TaW3(011) surface (No. 71), W-terminated, with W and W beneath
functional: r2SCAN
vacuum work function: 4.0 eV

Ho2FeC4(010) surface (No. 72), Ho-terminated, with C beneath
functional: r2SCAN
vacuum work function: 2.4 eV

ordered LaMg0.5Zn1.5Pt(100) surface (No. 8), terminated by a half layer of La, with La and 2 Zn beneath
functional: r2SCAN
vacuum work function: 2.5 eV

laitakarite (Bi4Se3), (0001) slab, Bi-terminated, with Bi beneath
functional: r2SCAN+rVV10
vacuum work function: 4.4 eV

HfTi3N (Pmn21), (100) surface, ending in HfTiN over 2 Ti
functional: r2SCAN
vacuum work function: 3.2 eV

Ba3Pt2O7(010) surface (No. 9), terminated by 3 O, with Ba3Pt3O2 beneath
functional: r2SCAN
vacuum work function: 4.2 eV

Ba2LaCu3O7 (Pmmm), (100) surface, ending in Cu3O5 over Ba2LaO2
functional: r2SCAN
vacuum work function: 6.3 eV

antiperovskite La3InO (Pm-3m), (100) surface, ending in La2O over LaIn
functional: r2SCAN+rVV10
vacuum work function: 2.8 eV

Nd2Zn5Sn(010) surface (No. 63), Sn-terminated, with 2 Nd beneath
functional: r2SCAN
vacuum work function: 4.1 eV

Co2Sn3Te3 (R-3), (11-20) surface, ending in half a plane of Te over Sn3Te2
functional: r2SCAN
vacuum work function: 4.5 eV

Ti2V2Ru(101) surface (No. 139), Ti-terminated, with V beneath
functional: r2SCAN
vacuum work function: 3.4 eV

hexagonal antiperovskite LiBa3N(10-11) surface, terminated by 2 Ba, with N beneath
functional: r2SCAN+rVV10
vacuum work function: 2.4 eV

Ti4IrAg(001) surface (No. 123), Ag-terminated, with Ti beneath
functional: r2SCAN
vacuum work function: 4.0 eV

Sr6Pd2Au(10-10) surface (No. 162), Sr2Au-terminated, with Sr2Pd beneath
functional: r2SCAN
vacuum work function: 2.7 eV

C14 MoFe2(10-11) surface, Mo-terminated, with MoFe beneath
functional: r2SCAN
vacuum work function: 4.3 eV

ScTi2N3(011) surface (No. 71), N-terminated, with Ti, N and Ti beneath
functional: r2SCAN
vacuum work function: 4.3 eV

ScNiRu(011) surface (No. 74), Ni2Ru-terminated, with Sc beneath
functional: r2SCAN
vacuum work function: 4.8 eV

UPb(112) surface (No. 141), UPb-terminated, with UPb beneath
functional: r2SCAN
vacuum work function: 3.7 eV

BaNbS3(10-11) surface (No. 194), terminated by a half layer of S, with BaS beneath
functional: r2SCAN
vacuum work function: 4.0 eV

Ca2Ag3Au (Cm), (001) surface, ending in Ag over CaAg
functional: r2SCAN
vacuum work function: 3.6 eV

CoIrP (F-43m), (110) surface, ending in CoIrP over CoIrP
functional: r2SCAN
vacuum work function: 4.9 eV

Mg3Au2Sn(100) surface (No. 123), terminated by a half layer of Au2Sn, with 3 Mg beneath
functional: r2SCAN
vacuum work function: 4.3 eV

WCoP2(0001) surface (No. 194), terminated by a half layer of Co, with P beneath
functional: r2SCAN
vacuum work function: 4.2 eV

FeCoAs(0001) surface (No. 189), Fe3As-terminated, with Co3As2 beneath
functional: r2SCAN
vacuum work function: 4.4 eV

B13C2 (R-3m), (10-11) surface, ending in B over C
functional: r2SCAN
vacuum work function: 5.1 eV

Ba4YMn3O12(01-12) surface (No. 166), BaO-terminated, with Ba beneath
functional: r2SCAN
vacuum work function: 4.4 eV

UFe3B2 (P6/mmm), (11-20) surface, ending in half a plane of Fe over UFeB2
functional: r2SCAN
vacuum work function: 4.0 eV

Ba6Ga5O(10-11) surface (No. 167), Ga-terminated, with Ga, Ba, Ba, Ga and Ba beneath
functional: r2SCAN
vacuum work function: 2.8 eV

La11V4O26(001) surface (No. 2), O-terminated, with O and LaVO beneath
functional: r2SCAN
vacuum work function: 3.3 eV

AgCr2Te4(110) surface (No. 227), terminated by a half layer of Cr, with Te beneath
functional: r2SCAN+rVV10
vacuum work function: 4.6 eV

Co2Ga2Ge (P-3m1), (10-10) surface, ending in Ge over CoGa
functional: r2SCAN
vacuum work function: 4.6 eV

L10 TiRh(101) surface, TiRh-terminated, with TiRh beneath
functional: r2SCAN
vacuum work function: 4.3 eV